Simulation summary

## WTiB2 in No. 26
r²SCAN+SOC results
density of states within about 0.4 eV of the Fermi level: 0.197 states/eV per atom

## Nb3Ta3As2P4 in No. 44, V_P⁰ defect (site 1 of 4), supercell size: 48 atoms
HSE06 results
density of states within about 0.4 eV of the Fermi level: 0.196 states/eV per atom

## Bi3AsSe2 in No. 15, V_Bi⁰ defect (site 2 of 2), supercell size: 36 atoms
optB86b-vdW results
remark: doubtful: the cells may differ in a second way, such as a distortion that only some of them made, so their differences needn't come from the stated change
density of states within about 0.4 eV of the Fermi level: 0.382 states/eV per atom

## GaCu2Hf2 in No. 127, Sn_Ga defect, on 1 of 6 sublattice sites
r²SCAN+SOC results
density of states within about 0.4 eV of the Fermi level: 0.496 states/eV per atom

## WTa3As4 in No. 9
vdW-DF2 results
density of states within about 0.4 eV of the Fermi level: 0.410 states/eV per atom

## In2CuNiPd in No. 156, Ag_Pd defect (next to 4 Cu, 4 In and 3 Ni), with 25% silver
r2SCAN results
density of states within about 0.4 eV of the Fermi level: 0.451 states/eV per atom

## PdRuYSi2 in No. 119
LDA results
density of states within about 0.4 eV of the Fermi level: 0.470 states/eV per atom

## Zr5S8 in No. 12, V_Zr⁰ defect (site 1 of 3), supercell size: 26 atoms
r2SCAN results
density of states within about 0.4 eV of the Fermi level: 0.345 states/eV per atom

## Co5Pd3 in I4/mmm, Ni substituting for Co (next to 8 Co and 4 Pd), 5% Ni
PBEsol results
density of states within about 0.4 eV of the Fermi level: 1.131 states/eV per atom
spin polarisation near the Fermi level: -70.70 %
largest spin moment on one atom: 1.854 μB

## InHgCl in No. 139
rMGGAC results
density of states within about 0.4 eV of the Fermi level: 0.103 states/eV per atom

## Bi6Y5La in No. 12, Ge_Bi defect (site 2 of 2), on 1 of 18 sublattice sites
HSE06 results
density of states within about 0.4 eV of the Fermi level: 0.129 states/eV per atom

## WTi2VO8 in Cmmm
mBEEF results
remark: not the ground state
density of states within about 0.4 eV of the Fermi level: 0.329 states/eV per atom
spin polarisation near the Fermi level: 65.99 %
largest spin moment on one atom: 2.190 μB

## AuHf4GeN2 in No. 187
LDA results
density of states within about 0.4 eV of the Fermi level: 0.409 states/eV per atom

## CoMoVTi in No. 99
HSE06 results
density of states within about 0.4 eV of the Fermi level: 0.523 states/eV per atom

## Sn8AgCuCo4 in No. 12
vdW-DF2 results
density of states within about 0.4 eV of the Fermi level: 0.616 states/eV per atom

## Ir3MnLa2 in No. 166, Ag_Ir defect, on 1 of 12 sublattice sites
r²SCAN+rVV10 results
density of states within about 0.4 eV of the Fermi level: 0.649 states/eV per atom
spin polarisation near the Fermi level: -6.37 %
net spin moment of the cell: 14.04 μB
largest spin moment on one atom: 3.728 μB

## Sn3Pt12Sc in No. 123
vdW-DF3-opt1 results
density of states within about 0.4 eV of the Fermi level: 0.441 states/eV per atom

## AuIn2 in Fm-3m, Ru substituting for In, 6.25% Ru
MGGAC results
density of states within about 0.4 eV of the Fermi level: 0.428 states/eV per atom

## W3TaS8 in No. 44
r²SCAN+D3(BJ)-ATM results
density of states within about 0.4 eV of the Fermi level: 0.222 states/eV per atom

## Co4Zn4Pt in No. 8
r2SCAN results
density of states within about 0.4 eV of the Fermi level: 0.632 states/eV per atom
spin polarisation near the Fermi level: -52.33 %
largest spin moment on one atom: 1.738 μB

## MoTaS4 in No. 187, Cl_S defect (next to 3 Mo), on 1 of 16 sublattice sites
optB88-vdW results
density of states within about 0.4 eV of the Fermi level: 0.482 states/eV per atom

## Zn2NiFe in No. 99, V_Fe⁰ defect, supercell size: 32 atoms
PBEsol results
density of states within about 0.4 eV of the Fermi level: 0.600 states/eV per atom
spin polarisation near the Fermi level: -22.23 %
net spin moment of the cell: 18.97 μB
largest spin moment on one atom: 2.444 μB

## Y3Ag2Ga in C2/m
HSE06 results
density of states within about 0.4 eV of the Fermi level: 0.606 states/eV per atom

## PdPt4CrP in No. 123, P_i⁰ defect, supercell size: 28 atoms
PBEsol results
density of states within about 0.4 eV of the Fermi level: 0.680 states/eV per atom
spin polarisation near the Fermi level: 52.60 %
net spin moment of the cell: 12.53 μB
largest spin moment on one atom: 2.971 μB

## AgPt3 in No. 139, Cd_Ag defect, on 1 of 8 sublattice sites
PBEsol results
density of states within about 0.4 eV of the Fermi level: 1.066 states/eV per atom

## Ni2CoRuSi8 in No. 139, V_Si⁰ defect (site 1 of 2), supercell size: 24 atoms
mBEEF results
density of states within about 0.4 eV of the Fermi level: 0.321 states/eV per atom

## ZnRh3La2P4 in No. 115, V_Rh⁰ defect (5-fold site), supercell size: 30 atoms
PBEsol results
density of states within about 0.4 eV of the Fermi level: 0.369 states/eV per atom

## Zn5Ag2Ir in No. 12
vdW-DF-cx results
density of states within about 0.4 eV of the Fermi level: 0.285 states/eV per atom

## TiLaPO in No. 129, Se_P defect, on 1 of 8 sublattice sites
r2SCAN results
density of states within about 0.4 eV of the Fermi level: 0.459 states/eV per atom

## SnGe13C2 in Cm, neutral C vacancy (site 1 of 2), 48-atom cell
HISS results
density of states within about 0.4 eV of the Fermi level: 0.133 states/eV per atom

## Sn3Ti5 in No. 193, Y_Sn defect, on 1 of 12 sublattice sites
PBEsol results
density of states within about 0.4 eV of the Fermi level: 0.995 states/eV per atom

## MoSi2-type PdTi2
SCAN+rVV10 results
density of states within about 0.4 eV of the Fermi level: 0.681 states/eV per atom